transition-state theory on optB88-vdW//r²SCAN+rVV10 (no better than guessing on published processes) gives the initial uptake of HfI4 after the inhibitor butanal (100 Pa; a full layer wherever it stays) on bare Ru(0001) surface relative to amorphous HfO2 with 6.7 OH nm⁻² (partial pressure of the precursor: 10 Pa) (remark: r2SCAN+rVV10 missed its lab check on sticking probabilities; first steps on ideal surfaces, not a film's selectivity; one patch of a glass that a learned potential made; this approach missed its lab check on selectivity; uptake on HfO2 is rough; uptake on Ru(0001) is rough) a log10 of the ratio of the uptake rate on Ru(0001) to that on HfO2 at 150 °C of -1.0, a log10 of the ratio of the uptake rate on Ru(0001) to that on HfO2 at 250 °C of -1.9 and a log10 of the ratio of the uptake rate on Ru(0001) to that on HfO2 at 350 °C of -2.5.